Simulation summary

Compound	Symmetry	Method	Remark	Alloy formation enthalpy from the I-4 parent compounds Zn2SnSiAs4 and Zn2SnSiP4 [meV/atom]
ordered ZnSn0.5Si0.5As0.5P1.5	P1	PBEsol+U	doubtful: it includes the strain energy of another functional's geometry	3.201